At the HSE06 hybrid DFT level, magnesium nickel hydride (C2/c, #15) shows a theoretical band gap of 2.51 eV. In experiments on it, the band gap is 1.68 eV (low-temperature monoclinic, powder, resistivity and reflection).
According to r2SCAN meta-GGA, NbPdPtRu (Pmmm, #47) has a states at the Fermi level of 0.73 per eV per atom.
At the HSE06 hybrid DFT level, Ra2MgWO6 (Fm-3m) shows a theoretical band gap of 4.37 eV.
At the r²SCAN + SOC level, SnB4S7 (Pmn21) shows a r2SCAN gap with the coupling of 2.45 eV.
At the GW (G₀W₀@r²SCAN) level, BaCa2(CO3)2F2 (Cmcm) shows a theoretical band gap of 8.72 eV.
According to r²SCAN+rVV10, AcBaBr<sub>6</sub>Cs (P-31c, #163) has a nearest neighbours (Ac–Br) of 3.04 Å, a nearest neighbours (Ba–Br) of 3.21 Å and a nearest neighbours (Cs–Br) of 3.58 Å.
At the r²SCAN+U level, Co<sub>3</sub>MnO<sub>8</sub> (P6<sub>3</sub>mc, #186) shows a mean Bader basin volume (Co) of 6.6 Å³, a mean Bader basin volume (Mn) of 6.8 Å³ and a mean Bader basin volume (O) of 11.0 Å³.
At the r2SCAN meta-GGA level, SrPt2Al3 (C2/m) shows a states at the Fermi level of 0.32 per eV per atom.
At the r2SCAN meta-GGA level, Pt2NiAl (I4/mmm) shows a sizes of spin moments (with spin-orbit coupling, Ni) of 0.78 μB and a net spin moment (with spin-orbit coupling) of 0.94 μB per formula unit.
At the r2SCAN meta-GGA level, CuInO(PO4) (Pnma) shows a mean field temperature of 36 K, a Curie Weiss temperature of -37 K, a magnon bandwidth of 20 meV and a fastest magnon speed of 9.3 km/s.
At the r²SCAN+U+rVV10 level, Cr<sub>2</sub>F<sub>10</sub>Xe (P-1, #2) shows a magnetisation of 0.12 T.
According to r2SCAN meta-GGA, Rb2KTlF4 (P2/m, #10) has a mean Bader charge (Rb) of 0.88 e, a mean Bader charge (K) of 0.88 e, a mean Bader charge (Tl) of 0.82 e and a mean Bader charge (F) of -0.86 e.
At the r2SCAN meta-GGA level, PTeTi<sub>2</sub> (R3m, #160) (remark: metallic, and in good metals electrons carry most of the heat) shows a bulk over shear modulus of 1.62, a longitudinal sound speed of 5.86 km/s, a transverse sound speed of 3.41 km/s, a mean sound speed of 3.78 km/s, a Debye temperature of 427 K and a minimum lattice thermal conductivity of 1.0 W/(m K).
According to r2SCAN meta-GGA, TiTa6W5 (Immm) has a width of hyperbolic range of 0.00 eV and a mean interband ε2 from 800 to 2500 nm of 41.
According to r2SCAN meta-GGA, YB12 (Fm-3m) has a mean Bader charge (Y) of 1.86 e and a mean Bader charge (B) of -0.15 e.
According to r2SCAN meta-GGA, GaRuU (P-62m, #189) has a states at the Fermi level of 0.94 per eV per atom.